First-principles data

Task: estimate the r2SCAN result for TaLa5N6 (C2/m, no. 12).
Answer: occupation n_5d per La atom 1.5, La 5d-band center vs. EF (occupied states) -2.94 eV, occupation n_4f per La atom 0.2, La 4f-band center vs. EF (occupied states) -2.47 eV, occupation n_5d per Ta atom 2.7 and Ta 5d-band center vs. EF (occupied states) -3.96 eV

Q: What does r2SCAN+rVV10 give for Ba3BiN (Pm-3m)?
A: The occupation n_2p per N atom is 4.8 and the occupied N 2p band center relative to the valence band maximum is -1.15 eV.

Task: estimate the r2SCAN result for AlRbP2O7 (P-1, no. 2).
Answer: occupation n_2p per O atom 5.1 and occupied O 2p band center relative to the valence band maximum -2.98 eV

Q: What does r2SCAN give for SnLaGe2 (P4/mmm, no. 123)?
A: The occupation n_5d per La atom is 2.4, the La 5d-band center vs. EF (occupied states) is -3.23 eV, the occupation n_4f per La atom is 0.2, the La 4f-band center vs. EF (occupied states) is -1.32 eV, the occupation n_5s per Sn atom is 1.4 and the Sn 5s-band center vs. EF (occupied states) is -7.06 eV.

Q: What does r2SCAN give for LiCdInF6 (P42nm)?
A: The occupation n_2p per F atom is 5.7 and the occupied F 2p band center relative to the valence band maximum is -1.64 eV.

Q: What does r2SCAN+rVV10 give for KHg2RuCl8 (P-1)?
A: The occupation n_3p per K atom is 6.0, the occupied K 3p band center relative to the valence band maximum is -12.66 eV, the occupation n_5d per Hg atom is 10, the occupied Hg 5d band center relative to the valence band maximum is -6.03 eV, the occupation n_4d per Ru atom is 6.5 and the occupied Ru 4d band center relative to the valence band maximum is -2.29 eV.

Task: estimate the r2SCAN+rVV10 result for C7H11LaN10O6 (I212121, no. 24).
Answer: occupation n_5d per La atom 1.1, occupied La 5d band center relative to the valence band maximum -3.10 eV, occupation n_4f per La atom 0.2, occupied La 4f band center relative to the valence band maximum -2.04 eV, occupation n_2p per C atom 2.5 and occupied C 2p band center relative to the valence band maximum -5.09 eV

Q: What does r2SCAN+rVV10 give for C3H8NaO6P (P21/c, no. 14)?
A: The occupation n_1s per H atom is 0.6, the occupied H 1s band center relative to the valence band maximum is -5.65 eV, the occupation n_2p per C atom is 2.6, the occupied C 2p band center relative to the valence band maximum is -5.18 eV, the occupation n_3p per P atom is 1.7 and the occupied P 3p band center relative to the valence band maximum is -5.22 eV.